barium monosilicide (BaSi) [Cmcm], (001) surface plane, 10.2 Å slab | PBE+D3(BJ) (remark: doubtful: it includes the strain energy of another functional's geometry) | surface energy: 0.73 J/m²
HfZr2CN2 [P-3m1], (10-10) surface, 5.6 Å film | GGA-PBE (remark: doubtful: it includes the strain energy of another functional's geometry) | surface energy: 2.76 J/m²
Si3C [Pmn21], (100) surface, 5.0 Å film | MEAM (force field) | surface energy: 2.15 J/m²
CaCo2P2(100) surface [I4/mmm], 3.8 Å slab | DFT-LDA | surface energy: 1.76 J/m²
TiTaSi4(110) surface [F222], 4.1 Å slab | PET-MAD-S 1.6 (machine-learned potential) | surface energy: 2.07 J/m²
HfTiO4 [C2/m], (001) surface, 7.2 Å film | GGA-PBEsol | surface energy: 1.51 J/m²
NiCu5 [P2/m], (001) surface, 18.7 Å film | GGA-PBEsol (remark: doubtful: it includes the strain energy of another functional's geometry) | surface energy: 1.70 J/m²
Pd6GeSi2 [P-62m], (10-10) surface, 11.3 Å film | PET-OMat-S (machine-learned potential) | surface energy: 1.33 J/m²
epsilon-FeSi [P213], (001) surface, 4.5 Å film | SCAN (remark: doubtful: it includes the strain energy of another functional's geometry) | surface energy: 2.42 J/m²
HfTaC2(110) surface [P4/mmm], 6.8 Å slab | PET-MAD-S 1.6 (machine-learned potential) | surface energy: 1.74 J/m²
WMo2Si6(001) surface [C222], 6.5 Å slab | GGA-PBE (remark: doubtful: it includes the strain energy of another functional's geometry) | surface energy: 1.99 J/m²
cobalt (Co) [Fm-3m], (001) surface plane, 8.7 Å slab | WC (remark: doubtful: it includes the strain energy of another functional's geometry) | surface energy: 2.92 J/m² [observed: Co (Fm-3m): mean surface energy = 1.95 J/m² (solid-vapour, near melting point)]